crystal  system  theory  remark  IIR lost per cell (one line of equal height) [km/mol]
α-cristobalite SiO2(101) with 4.9 single silanols per nm²  loss peak (mostly the bend of OH bonded to Hf and Si) in the infrared difference spectrum (after less before, reacting groups only, field normal to the surface, 20 cm-1 line width) of the step O-HfBr3* + H → O-HfBr2* + HBr (earlier: HfBr4 binds at O-H and loses Br as HBr), 1.6 nm² cell  r2SCAN+rVV10  not checked against measurements; the product may have lower forms  120